DFT results

Task: estimate the DFT-LDA result for monoclinic ordered Sn0.375Si0.625 (#15) (-3.6% [100] uniaxial strain, lateral dimensions fixed) (remark: doubtful: the gap is so narrow that the bands may be inverted).
Answer: me* 0.26 m₀

Q: What does DFT (r2SCAN) give for triclinic ordered AgMg0.5Hg0.5AsS3 (#1) (under uniaxial strain of -0.75% in the [100] direction)?
A: The me* is 0.53 m₀.

Task: estimate the DFT (PBEsol) result for tetragonal In2GaP3 (#119) (-3% (110) biaxial strain, out-of-plane dimension fixed).
Answer: me* 0.11 m₀

Task: estimate the DFT (r2SCAN) result for La2ScGaO6 (P4/mmm).
Answer: me* 0.66 m₀

Q: What does DFT (PBE) give for LaSc4InN6 (C2/m)?
A: The me* is 0.44 m₀.

Task: estimate the DFT (PBE) result for tetragonal ordered Ge0.125Si0.875 (#121) (fixed SnSi7 cell).
Answer: me* 0.35 m₀

Q: What does DFT (PBEsol) give for rhombohedral YLuO3 (#161)?
A: The me* is 0.44 m₀.

Task: estimate the DFT (r2SCAN) result for monoclinic ordered Ge0.5Si0.5O2 (#14) (+2.25% [001] uniaxial strain, lateral dimensions fixed).
Answer: me* 0.36 m₀

Task: estimate the vdW-DF-C09 result for orthorhombic CuBiO2 (#71).
Answer: me* 0.34 m₀

Q: What does DFT (r2SCAN) give for tetragonal SrPbTi2O6 (#123) (+1.5% (001) biaxial strain, out-of-plane dimension fixed) (remark: doubtful: the result may have an error that comes from the set-up or the analysis)?
A: The me* is 0.69 m₀.

Q: What does DFT-LDA give for tetragonal ordered NaMnAs0.5Sb0.5 (#99) (remark: doubtful: the gap is so narrow that the bands may be inverted)?
A: The me* is 1.95 m₀.

Q: What does DFT (PBE) give for Cu2InGaO4 (Pnnm) (+2% biaxial strain in the (100) plane, other dimensions held) (remark: doubtful: the gap is so narrow that the bands may be inverted)?
A: The me* is 0.42 m₀.

Task: estimate the DFT (PBEsol) result for rhombohedral ordered Mg0.2Cd0.2Zn0.6Te (#160).
Answer: me* 0.08 m₀

Task: estimate the DFT (PBE) result for rhombohedral ordered Mg0.4Zn0.6O (#166).
Answer: me* 0.25 m₀

Q: What does DFT (PBE) give for layered perovskite K2La2Ti3O10?
A: The me* is 0.64 m₀.

Q: What does DFT-LDA give for a sheet of ZrTiSeS3O2 (+1% equibiaxial in-plane strain)?
A: The me* is 0.58 m₀.